crystal & symmetry & method & result \\
\hline
Ti₃Zr₃GeSi₂ & P6̄2m & DFT-r2SCAN & Ti–Ge nearest-neighbor distance 2.57 Å; Ti–Si nearest-neighbor distance 2.68 Å; Zr–Si nearest-neighbor distance 2.83 Å \\
AlVFe₂ & P4/mmm & DFT-r2SCAN & Fe–V nearest-neighbor distance 2.42 Å; Fe–Al nearest-neighbor distance 2.49 Å \\
RhF4 & P21/c & r2SCAN+rVV10 & Rh–F nearest-neighbor distance 1.85 Å \\
W₂NbTe₂Se₄ & P3m1 & r2SCAN+rVV10 & W–Se nearest-neighbor distance 2.55 Å; Nb–Te nearest-neighbor distance 2.78 Å \\
Ti3PdN & I4/mcm & DFT-r2SCAN & Ti–N nearest-neighbor distance 2.06 Å; Ti–Pd nearest-neighbor distance 2.68 Å \\
AgIn3 & Pm-3m & DFT-r2SCAN & Ag–In nearest-neighbor distance 2.88 Å; distance between nearest indium atoms 3.01 Å \\
Al₃Y₂Ge₂ & C2/m & DFT-r2SCAN & distance between nearest germanium atoms 2.53 Å; Al–Ge nearest-neighbor distance 2.65 Å; Y–Ge nearest-neighbor distance 2.88 Å \\
LaCeAs₂O₈ & I4̄m2 & r2SCAN+U & As–O nearest-neighbor distance 1.69 Å; Ce–O nearest-neighbor distance 2.44 Å; La–O nearest-neighbor distance 2.45 Å \\
VRb₄Br₆ & R3̄c & r2SCAN+U+rVV10 & V–Br nearest-neighbor distance 2.70 Å; Rb–Br nearest-neighbor distance 3.32 Å \\
Sn₁₂ScCa₃ & P4/mmm & DFT-r2SCAN & Sc–Sn nearest-neighbor distance 3.23 Å; distance between nearest tin atoms 3.23 Å; Ca–Sn nearest-neighbor distance 3.33 Å \\
Mo2CrSi & Ama2 & DFT-r2SCAN & Mo–Cr nearest-neighbor distance 2.36 Å; distance between nearest molybdenum atoms 2.43 Å; Cr–Si nearest-neighbor distance 2.61 Å \\
ZrCu₃Se₄ & Amm2 & DFT-r2SCAN & Cu–Se nearest-neighbor distance 2.36 Å; Zr–Se nearest-neighbor distance 2.62 Å \\
Ga₅Cu₇Zr & Imm2 & DFT-r2SCAN & distance between nearest copper atoms 2.44 Å; Cu–Ga nearest-neighbor distance 2.47 Å; Zr–Ga nearest-neighbor distance 2.85 Å \\
Ir₃TiBa₄O₁₂ & R3̄m & DFT-r2SCAN & Ti–O nearest-neighbor distance 1.98 Å; Ir–O nearest-neighbor distance 2.01 Å; Ba–O nearest-neighbor distance 2.82 Å \\
NpFeCdO₆ & P4₂nm & r2SCAN+U & Fe–O nearest-neighbor distance 2.02 Å; Np–O nearest-neighbor distance 2.02 Å; Cd–O nearest-neighbor distance 2.21 Å \\
Zr4Mo2Sn3C3 & C2/c & DFT-r2SCAN & Mo–C nearest-neighbor distance 2.16 Å; Zr–C nearest-neighbor distance 2.29 Å; Mo–Sn nearest-neighbor distance 3.00 Å \\
Sm₂Te₂S & Cmcm & r2SCAN+rVV10 & Sm–S nearest-neighbor distance 2.80 Å; Sm–Te nearest-neighbor distance 3.08 Å \\
Bi₂Au₃Mg₈ & Cmmm & DFT-r2SCAN & Mg–Au nearest-neighbor distance 2.78 Å; Mg–Bi nearest-neighbor distance 2.95 Å \\
AgKBr₄ & C2/c & r2SCAN+rVV10 & Ag–Br nearest-neighbor distance 2.45 Å; K–Br nearest-neighbor distance 3.40 Å \\
C₁₀H₁₀Cl₂N₆O₂Zn & P2₁/m & r2SCAN+rVV10 & N–H nearest-neighbor distance 1.01 Å; C–H nearest-neighbor distance 1.08 Å; C–O nearest-neighbor distance 1.24 Å; C–N nearest-neighbor distance 1.33 Å; Zn–N nearest-neighbor distance 2.06 Å; Zn–Cl nearest-neighbor distance 2.20 Å \\
PaCe₂K₃S₆ & C2/m & r2SCAN+rVV10 & Pa–S nearest-neighbor distance 2.79 Å; Ce–S nearest-neighbor distance 2.89 Å; K–S nearest-neighbor distance 3.16 Å \\
Rh₂Ni₂AsP & P4mm & DFT-r2SCAN & Rh–P nearest-neighbor distance 2.24 Å; Ni–P nearest-neighbor distance 2.26 Å; Rh–As nearest-neighbor distance 2.36 Å \\
In2GaCrO6 & R3 & r2SCAN+U & Ga–O nearest-neighbor distance 1.95 Å; Cr–O nearest-neighbor distance 1.98 Å; In–O nearest-neighbor distance 2.11 Å \\
Ba₄GeBr₃ & P2/c & r2SCAN+rVV10 & Ba–Ge nearest-neighbor distance 3.14 Å; Ba–Br nearest-neighbor distance 3.31 Å \\
Pt₃RhLa₂Sb₄ & P4̄m2 & DFT-r2SCAN & Pt–Sb nearest-neighbor distance 2.61 Å; Rh–Sb nearest-neighbor distance 2.67 Å; La–Rh nearest-neighbor distance 3.41 Å \\
Rb₂PtCl₄ (rubidium tetrachloroplatinate) & P4/mmm & r2SCAN+rVV10 & Pt–Cl nearest-neighbor distance 2.31 Å; Rb–Cl nearest-neighbor distance 3.32 Å \\
Ga₁₀NiY₃ & Pmmm & DFT-r2SCAN & distance between nearest gallium atoms 2.38 Å; Ni–Ga nearest-neighbor distance 2.45 Å; Y–Ga nearest-neighbor distance 3.10 Å \\
Sc₁₁Y & P6/mmm & DFT-r2SCAN & distance between nearest scandium atoms 3.04 Å; distance between nearest yttrium atoms 3.24 Å \\
Sr2Au2Ga & C2/m & DFT-r2SCAN & Au–Ga nearest-neighbor distance 2.60 Å; Sr–Au nearest-neighbor distance 3.23 Å \\
YAsO₃ & P2₁/m & DFT-r2SCAN & As–O nearest-neighbor distance 1.76 Å; Y–O nearest-neighbor distance 2.37 Å \\
Zr₃HgRb₂O₈ & R3m & DFT-r2SCAN & Zr–O nearest-neighbor distance 2.05 Å; Hg–O nearest-neighbor distance 2.14 Å; Rb–O nearest-neighbor distance 2.75 Å \\
HfNiF₆ & Fm3̄m & r2SCAN+U & Hf–F nearest-neighbor distance 2.00 Å; Ni–F nearest-neighbor distance 2.00 Å \\